Formula & Symmetry & Functional & Remark & Excess enthalpy over a mechanical mixture of Pm$\bar{3}$m BaTiO$_3$ and Pm$\bar{3}$m BaTiS$_3$ [meV/atom] \\
\hline
BaTiS$_2$O & P4/mmm, #123 & DFT-r2SCAN & doubtful: the cell and its end members may not have kept one structure & 48.13 \\